Computed values

crystal & functional & remark & result \\
\hline
gas-phase reaction Pd(PMe3)3 → Pd(PMe3)2 + PMe3 & ωB97M(2)//PBE0-D3(BJ) & not checked against measurements & DH_298 (bond dissociation enthalpy) 87.9 kJ/mol \\
gas-phase reaction Ti(MeCp)I3 → Ti(MeCp)I2 + I & r2SCAN-D4//PBE0-D3(BJ) & - & DH_298 (bond dissociation enthalpy) 232.2 kJ/mol \\
the gas-phase reaction Ti(NH2)3(NMe2) → Ti(NH2)2(NMe2) + NH2 & ωB97M-V//PBE0-D3(BJ) & not checked against measurements & DH_298 (bond dissociation enthalpy) 350.3 kJ/mol; Gibbs energy change on reaction at 298 K and 1 bar 303 kJ/mol; Gibbs energy change on reaction at 500 K and 1 bar 270 kJ/mol; Gibbs energy change on reaction at 700 K and 1 bar 239 kJ/mol \\
gas-phase reaction GaMe2(CH2Ph) → GaMe2 + CH2Ph & ωB97M-V//PBE0-D3(BJ) & not checked against measurements & DH_298 (bond dissociation enthalpy) 265.3 kJ/mol; Gibbs energy change on reaction at 298 K and 1 bar 214 kJ/mol; Gibbs energy change on reaction at 500 K and 1 bar 176 kJ/mol; Gibbs energy change on reaction at 700 K and 1 bar 138 kJ/mol \\